According to N12, InLa2Ge (Amm2, No. 38) has a density of states within about 0.4 eV of the Fermi level of 1.006 states/eV per atom.
According to r2SCAN+rVV10, Co2CrW (P4/mmm, No. 123) has a density of states within about 0.4 eV of the Fermi level of 0.771 states/eV per atom.
According to AM05, a Pb-for-Mo substitution (next to 4 Nb and 4 Ta) in Mo4Nb3Ta (Pmmm, No. 47) (substituted fraction x = 1/16) has a density of states within about 0.4 eV of the Fermi level of 0.699 states/eV per atom.
According to HSE06, RuTa3Se8 (Cm, No. 8) has a density of states within about 0.4 eV of the Fermi level of 0.345 states/eV per atom.
At the HSE06 level, a neutral B interstitial in CsCl-type CaPd (Pm-3m) (32-atom cell) shows a density of states within about 0.4 eV of the Fermi level of 0.338 states/eV per atom.
At the HSE06 level, Ag4CaSb (F-43m, No. 216) shows a density of states within about 0.4 eV of the Fermi level of 0.340 states/eV per atom.
According to PBEsol, InRu4Hf3 (C2/m, No. 12) has a density of states within about 0.4 eV of the Fermi level of 0.483 states/eV per atom.
At the PBEsol level, Hf5Zr3Pt2Cu2 (Cm) shows a density of states within about 0.4 eV of the Fermi level of 0.668 states/eV per atom and an energy of mixing from Hf4PtCu and Zr4PtCu in the Cmmm structure of 0.733 meV/atom.
According to LDA, a Hf-for-Ta substitution (3-fold site) in AlTa3C2 MAX phase (x_Hf = 16.7%) has a density of states within about 0.4 eV of the Fermi level of 0.290 states/eV per atom.
At the r2SCAN level, an Ag-for-Pd substitution in Heusler SnPd2Ti (Fm-3m, No. 225) (substituted fraction x = 1/16) shows a density of states within about 0.4 eV of the Fermi level of 0.579 states/eV per atom.
According to TM, a neutral Si-on-Pd antisite (5-fold site) in Sr2Pd3AlSi4 (P-4m2) (30-atom cell) has a density of states within about 0.4 eV of the Fermi level of 0.346 states/eV per atom.
At the r2SCAN+SOC level, Ca2MgPt4Al3 (P-4m2) shows a density of states within about 0.4 eV of the Fermi level of 0.383 states/eV per atom.
According to HSE06, Ta3Cr (P4/mmm) has a density of states within about 0.4 eV of the Fermi level of 0.854 states/eV per atom, a shear modulus (Hill average) of 52.07 GPa, a Young's modulus (Hill average) of 144.4 GPa, an elastic constant C11 of 367.7 GPa, an elastic constant C12 of 141.1 GPa and an elastic constant C13 of 155.1 GPa.
At the PBEsol level, a neutral N interstitial in GaMnMg14 (P-6m2, No. 187) (cell size N_atoms = 48) shows a density of states within about 0.4 eV of the Fermi level of 0.444 states/eV per atom, a spin polarisation near the Fermi level of -18.96 % and a largest spin moment on one atom of 3.840 μB.
According to PBEsol, neutral antisite Cr on the Sc sublattice in Cr2VScO6 (R3, No. 146) (cell size N_atoms = 40) has a density of states within about 0.4 eV of the Fermi level of 0.358 states/eV per atom, a spin polarisation near the Fermi level of -86.66 %, a net spin moment of the cell of 13 μB and a largest spin moment on one atom of 2.386 μB.
According to PBEsol, N substituting for O in AgCu2O4 (C2/c) (1 in 16) has a density of states within about 0.4 eV of the Fermi level of 0.390 states/eV per atom.